When the adsorbed product of the step Zn-O-H* + Hf(NMe2)4 → Zn-O-Hf(NMe2)3* + HNMe2 (earlier: ZnMe2 binds at O-H and loses Me as CH4, then H2O replaces the grafted group's Me with OH, releasing CH4) on α-cristobalite SiO2 (101) with silanol number αOH = 4.9 nm⁻² (single silanols) (0.61 nm⁻² coverage) is calculated with r2SCAN on r2SCAN+rVV10 geometries (remark: the product may have lower forms), the change in the vacuum energy level from the adsorbate-free to the adsorbate-covered surface is -0.94 eV.